## AgMnSeF2 [#123]
DFT-r2SCAN results
wavelength of the reflectance dip: 530 nm
reflectance at the dip: 4 %

## La2Ir2In3 [#12]
DFT-r2SCAN results
wavelength of the reflectance dip: 600 nm
reflectance at the dip: 47 %

## Ta13W3 [Amm2]
DFT-r2SCAN results
wavelength of the reflectance dip: 570 nm
reflectance at the dip: 44 %

## Ba2Pt4AgAs3 [#115]
DFT-r2SCAN results
wavelength of the reflectance dip: 410 nm
reflectance at the dip: 35 %

## CoMn3N4 [I-42m]
DFT-r2SCAN results
wavelength of the reflectance dip: 630 nm
reflectance at the dip: 43 %

## Cs2MgInSb2 [#72]
r2SCAN+rVV10 results
wavelength of the reflectance dip: 500 nm
reflectance at the dip: 29 %

## LaPd9In2 [#123]
DFT-r2SCAN results
wavelength of the reflectance dip: 610 nm
reflectance at the dip: 54 %

## Mn4AuS8 [#216]
DFT-r2SCAN results
wavelength of the reflectance dip: 540 nm
reflectance at the dip: 36 %

## CrIrAl2 [#225]
DFT-r2SCAN results
wavelength of the reflectance dip: 520 nm
reflectance at the dip: 38 %

## Dy2Cu2In [P4/mbm]
DFT-r2SCAN results
wavelength of the reflectance dip: 530 nm
reflectance at the dip: 43 %

## C54 titanium digermanide
DFT-r2SCAN results
wavelength of the reflectance dip: 580 nm
reflectance at the dip: 51 %

## Sr2NiO3F [#107]
r2SCAN+U results
wavelength of the reflectance dip: 650 nm
reflectance at the dip: 8 %

## Mn3Co4Al [#139]
DFT-r2SCAN results
wavelength of the reflectance dip: 720 nm
reflectance at the dip: 34 %

## CuGePSe [R3m]
DFT-r2SCAN results
wavelength of the reflectance dip: 710 nm
reflectance at the dip: 29 %

## SrNi2In [R3m]
DFT-r2SCAN results
wavelength of the reflectance dip: 510 nm
reflectance at the dip: 47 %

## SrPt3Zn2 [#191]
DFT-r2SCAN results
wavelength of the reflectance dip: 670 nm
reflectance at the dip: 53 %

## SrPdCuSi2 [#119]
DFT-r2SCAN results
wavelength of the reflectance dip: 450 nm
reflectance at the dip: 28 %

## Mg4InGa2 [#166]
DFT-r2SCAN results
wavelength of the reflectance dip: 460 nm
reflectance at the dip: 76 %

## La2CuSi3 [#69]
DFT-r2SCAN results
wavelength of the reflectance dip: 480 nm
reflectance at the dip: 43 %

## Ca4AgAu3 [Pmm2]
DFT-r2SCAN results
wavelength of the reflectance dip: 520 nm
reflectance at the dip: 46 %

## Co2RhAl8 [#71]
DFT-r2SCAN results
wavelength of the reflectance dip: 600 nm
reflectance at the dip: 46 %

## BaLa3Mg4 [#47]
DFT-r2SCAN results
wavelength of the reflectance dip: 570 nm
reflectance at the dip: 54 %

## CaCuSi2 [#63]
DFT-r2SCAN results
wavelength of the reflectance dip: 490 nm
reflectance at the dip: 44 %

## Ti3Rh2Pd2 [#12]
DFT-r2SCAN results
wavelength of the reflectance dip: 610 nm
reflectance at the dip: 52 %